Calculated properties

MnHgF6 (R-3), neutral vacancy on the fluorine sublattice, 32-atom cell | r2SCAN meta-GGA | net spin moment of the cell: 13 μB | largest spin moment on one atom: 3.328 μB